DFT results

Task: estimate the r2SCAN+rVV10 shifted to the HSE06 gap result for CdSn$_{2}$O$_{2}$Br$_{2}$ (C2/m, No. 12).
Answer: static refractive index n(0) 2.25, ion-clamped dielectric constant 5.04, real part of the complex refractive index at 589 nm 2.37, Δn (long-wavelength limit) 0.152, 589 nm birefringence 0.215 and Abbe number V$_{d}$ 12

Q: What does r2SCAN+rVV10 shifted to the HSE06 gap give for LiY5Se8 (F-43m)?
A: The static refractive index n(0) is 2.36, the ion-clamped dielectric constant is 5.59, the real part of the complex refractive index at 589 nm is 2.52, the Abbe number V$_{d}$ is 11, the E$_{onset}$ (direct absorption, α = 1/μm) is 3.24 eV and the computed absorption onset energy minus bandgap is 0.47 eV.

Q: What does r2SCAN shifted to the HSE06 gap give for NaLi4AuO4 (C2/m)?
A: The static refractive index n(0) is 1.91, the ion-clamped dielectric constant is 3.64, the real part of the complex refractive index at 589 nm is 1.97, the Δn (long-wavelength limit) is 0.345, the 589 nm birefringence is 0.399 and the Abbe number V$_{d}$ is 20.

Task: estimate the r2SCAN+rVV10 shifted to the HSE06 gap result for Cs3NbTe2S2 (Fmm2).
Answer: static refractive index n(0) 2.15, ion-clamped dielectric constant 4.63, real part of the complex refractive index at 589 nm 2.38, Δn (long-wavelength limit) 0.125, 589 nm birefringence 0.302 and E$_{onset}$ (direct absorption, α = 1/μm) 2.45 eV